Ti$_2$CaSrO$_6$ [I-42m], neutral Sr on the Ca site ($\mathrm{Sr_{Ca}}$), 40-atom cell, from the pure elements
functional: DFT (r2SCAN)
defect formation energy: -0.1 eV

zircon-type LuVO4 [I41/amd], Sc substituting for Lu, 1 in 8
functional: r²SCAN+D3(BJ)-ATM
substitution energy: 0.7 eV

PtTe$_2$ [P-3m1]
functional: MGGAC
density of states within about 0.4 eV of the Fermi level: 0.336 states/eV per atom

RuTi$_2$(100) slab [I4/mmm], 7.6 Å film
functional: vdW-DF-cx
remark: doubtful: it includes the strain energy of another functional's geometry
surface energy: 3.0 J/m²

CuFeHf$_2$(110) slab [P4/mmm], 6.6 Å film
functional: DFT (PBEsol)
work function: 4.1 eV

Al$_6$P$_3$AsSb$_2$ [Pm]
functional: DFT (PBEsol)
computed widest gap near the Fermi level: 0.644 eV
computed gap between filled and empty levels: 0.644 eV

Al$_2$In$_6$P$_5$As$_3$ [P1], Sn on the P site ($\mathrm{Sn_{P}}$) (site 3 of 5), 1 in 10
functional: DFT-LDA
remark: doubtful
net spin moment of the cell: 0.187 μB
largest spin moment on one atom: 0.053 μB

PtU$_2$C$_2$(110) slab [I4/mmm], 4.9 Å film
functional: DFT-LDA
density of states within about 0.2 eV of the Fermi level: 2.573 states/eV per atom
spin polarisation near the Fermi level: 73.84 %
largest spin moment on one atom: 1.230 μB

Ni$_6$PtPd$_5$Fe$_2$Mn$_2$ [Fmmm]
functional: PET-OMat-S (machine-learned potential)
shear modulus (Hill average): 78.28 GPa
Young's modulus (Hill average): 202.9 GPa
highest zone-centre vibration of the computed cell: 258.6 cm⁻¹
energy of mixing from MnFePt3Ni3 and MnFePd3Ni3 in the Pmmm structure: 3.405 meV/atom
Poisson's ratio (Hill average): 0.296
longitudinal speed of sound in a polycrystal: 5.120 km/s

NiIrY$_2$ [Amm2]
functional: r²SCAN+rVV10
density of states within about 0.2 eV of the Fermi level: 0.603 states/eV per atom
mean Fermi velocity: 4.059 10⁵ m/s

BiCu$_2$Pd$_9$ [P4/mmm], Pt on the Pd site ($\mathrm{Pt_{Pd}}$) (site 2 of 4), 1 in 18
functional: DFT (r2SCAN)
lattice constant a: 3.973 Å
lattice constant c: 11.54 Å
mean distance from the doped site to its 12 nearest neighbours: 2.728 Å
change in volume per atom: 0.074 %

ZnCd$_4$S$_3$Se$_2$ [Cm], neutral Se vacancy ($\mathrm{V_{Se}}$) (next to 4 Cd), 30-atom cell
functional: DD-RSH-CAM
computed widest gap near the Fermi level: 2.617 eV
computed gap between filled and empty levels: 2.617 eV

SnCdYb [P-62m]
functional: mBEEF
density of states within about 0.2 eV of the Fermi level: 0.140 states/eV per atom

Ni$_3$Si [I4/mmm], neutral Ni vacancy ($\mathrm{V_{Ni}}$) (site 3 of 3), 32-atom cell
functional: r²SCAN+rVV10
density of states within about 0.4 eV of the Fermi level: 0.866 states/eV per atom

Zn$_4$MnZr [F-43m], neutral O interstitial defect ($\mathrm{O_{i}}$), 24-atom cell
functional: hybrid DFT (HSE06)
density of states within about 0.4 eV of the Fermi level: 0.379 states/eV per atom
spin polarisation near the Fermi level: -20.51 %
net spin moment of the cell: 8.323 μB
largest spin moment on one atom: 4.091 μB

TlSn2Br5 [Fmmm], Pb substituting for Tl, 1 in 4
functional: DFT (PBEsol)
lattice constant a: 11.48 Å
lattice constant b: 11.45 Å
lattice constant c: 14.32 Å
mean distance from the doped site to its 10 nearest neighbours: 3.352 Å
change in volume per atom: -0.644 %

Hg$_3$PbSe$_4$ [I-42m]
functional: DFT-LDA
hole mass (harmonic mean over directions): 0.953 m_e

Cs$_2$PoAt$_6$ [Fm-3m], Al on the Po site ($\mathrm{Al_{Po}}$), 1 in 4
functional: DFT-LDA
substitution energy: -0.9 eV

HgLiCsSe$_2$ [I-4m2]
functional: hybrid DFT (HSE06)
volume: 29 Å³ per atom

Ni$_2$MgAs(010) slab [Cmcm], 9.6 Å film
functional: DFT (r2SCAN)
surface energy: 1.2 J/m²

VMnCsCl$_6$(11-20) slab [P312], 6.3 Å film
functional: DFT (r2SCAN)
mean distance to the nearest neighbour: 2.416 Å
distance between the film's outermost nuclei: 6.273 Å
shortest distance between two atoms: 2.207 Å

Pd$_4$YSb$_2$ [P4$_2$/mnm]
functional: SevenNet-0 (machine-learned potential)
volume: 19 Å³ per atom

GaInF$_6$(11-20) slab [R-3], 5.2 Å film
functional: r²SCAN+D3(BJ)-ATM
electron affinity: 5.5 eV

MnFe3 [P63/mmc]
functional: DFT (PBEsol)
remark: doubtful
density of states within about 0.4 eV of the Fermi level: 1.056 states/eV per atom
spin polarisation near the Fermi level: -10.41 %
largest spin moment on one atom: 1.090 μB